Calculated properties

| Compound | Space group | System | Method | Remark | Result |
|---|---|---|---|---|---|
| InNbP2Br2 | P2/m | - | vdW-DF-C09 | doubtful | density of electronic states g(E) within roughly 0.2 eV on either side of the Fermi level 0.502 states/eV per atom |
| rock-salt YSe | Fm-3m | at 1.5 GPa | DFT-PBE | - | density of electronic states g(E) within roughly 0.2 eV on either side of the Fermi level 0.507 states/eV per atom; mean Fermi speed 8.306 10⁵ m/s |
| ordered Mg0.5Zn0.5O | P-4m2, #115 | -0.5% biaxial strain in the (001) plane | DFT (LDA) | - | lowest ω_opt(Γ) (< 0 if imaginary) 179.6 1/cm |
| SnSi5C6 | R3, #146 | -1.6% biaxial strain in the (0001) plane | DFT-PBEsol | - | average electron effective mass 0.38 m₀ |